DFT results

At the r²SCAN level, Hf2FeZn in P4/mmm shows a reflectance (450 nm) of 50 %, a reflectance (550 nm) of 49 %, a reflectance (633 nm) of 49 % and a reflectance (650 nm) of 49 %. At the r²SCAN+rVV10 level, As₂BiLa₄Se in P2/m, no. 10 shows a reflectance (450 nm) of 34 %, a reflectance (550 nm) of 32 %, a reflectance (633 nm) of 31 % and a reflectance (650 nm) of 32 %. At the r²SCAN+rVV10 level, PdAlTe4 in C2/m shows a reflectance (450 nm) of 47 %, a reflectance (550 nm) of 63 %, a reflectance (633 nm) of 69 % and a reflectance (650 nm) of 69 %. At the r²SCAN level, SrAgGe2 in Pnma shows a reflectance (450 nm) of 45 %, a reflectance (550 nm) of 41 %, a reflectance (633 nm) of 41 % and a reflectance (650 nm) of 42 %. At the r²SCAN level, Fe₃Ir in P2/m, no. 10 shows a reflectance (450 nm) of 51 %, a reflectance (550 nm) of 57 %, a reflectance (633 nm) of 61 % and a reflectance (650 nm) of 62 %. At the r²SCAN level, Y2RuIr in P4/mmm shows a reflectance (450 nm) of 36 %, a reflectance (550 nm) of 42 %, a reflectance (633 nm) of 51 % and a reflectance (650 nm) of 54 %. At the r²SCAN level, Mg₆PdZn in I4/mmm, no. 139 shows a reflectance (450 nm) of 83 %, a reflectance (550 nm) of 81 %, a reflectance (633 nm) of 80 % and a reflectance (650 nm) of 80 %. According to r²SCAN, CaCu₃Ga₂ in P6/mmm, no. 191 has a reflectance (450 nm) of 56 %, a reflectance (550 nm) of 55 %, a reflectance (633 nm) of 57 % and a reflectance (650 nm) of 58 %.